DFT results

Calculations on the reaction BuSH → SBu* + H* (by S-H scission, opening one of the surface's Si-O bonds; BuSH = butanethiol) on Cl-terminated α-cristobalite SiO₂(101) (4.9 Cl/nm²) (1.63 nm² supercell) with optB88-vdW//r2SCAN+rVV10 (remark: r2SCAN+rVV10 missed its lab check on barriers; a lower path may exist) yield a ΔE‡ (from the adsorbed state) of 2.07 eV and an ETS relative to the separated reactants of 1.51 eV.